DFT results

Q: What does DFT (r2SCAN) give for a (001)-oriented Sr2RuO5 surface in Pnma (Sr-terminated, with O beneath)?
A: The surface energy is 0.6 J/m2.

Q: What does DFT (r2SCAN) give for a (110)-oriented Ga2Al3O8 surface in C2/m (O-terminated, with O and Ga beneath)?
A: The surface energy is 1.6 J/m2.

Q: What does DFT (r2SCAN) give for a (100)-oriented Ag2GeSeS2 surface in Cmc21 (Ag-terminated, with S beneath)?
A: The surface energy is 0.2 J/m2.

Task: estimate the DFT (r2SCAN) result for a (10-11)-oriented LaNi2Si surface in R-3m (terminated by a half layer of Si, with Ni beneath).
Answer: surface energy 1.6 J/m2